compound  symmetry  case  method  result
GaS  -  sheet, +6% uniaxial strain in its plane, at right angles to a shortest lattice vector  DFT-PBE  energy relative to the unstrained cell 22.15 meV/atom; uniaxial stress, positive in tension 4.102 N/m
MgZnTe2  P3m1  +1.5% (11-20) biaxial strain  CHGNet 0.3.0 (machine-learned potential)  energy relative to the unstrained cell 1.648 meV/atom; mean in-plane stress, positive in tension 0.553 GPa
TiWS3Se  P3m1  +0.75% (0001) biaxial strain  PBE+D3(BJ)  energy relative to the unstrained cell 1.378 meV/atom; mean in-plane stress, positive in tension 1.708 GPa
In5GaSe6  -  2D sheet, under an in-plane biaxial strain of +4.8%  DFT-PBE  energy relative to the unstrained cell 28.55 meV/atom; mean in-plane stress, positive in tension 2.609 N/m